HSE06 hybrid DFT run on Al5N2Sb2P (Cm, no. 8) (remark: doubtful: it includes the strain energy of another functional's geometry) finished: energy of mixing from Al5N2P3 and Al5N2Sb3 in the Imm2 structure = 34.69 meV/atom